Calculated properties

r²SCAN run on low-density amorphous InGaZnO₄ (4.75 g/cm³), O atom (neighbours Ga at 1.87 Å (which has 3 O), Zn at 1.93 Å (4 O), In at 2.19 Å (5 O), In at 2.63 Å (4 O); 2.85 Å from the defect) at an O vacancy (charge +1; the missing O was bonded to 2 In and 1 Ga; nearest metals Ga at 1.8 Å, In at 2.1 Å, Zn at 3.3 Å, In at 3.5 Å and In at 3.7 Å) (remark: not checked against measurements; a learned potential made the glass; this form is never the stable one in HSE06) finished: contact hyperfine parameter for O-17 = -93.0 MHz, ¹⁷O hyperfine tensor eigenvalue closest to zero = -75.0 MHz, ¹⁷O hyperfine principal value (intermediate in magnitude) = -76.0 MHz, oxygen-17 principal hyperfine parameter A of largest magnitude = -128 MHz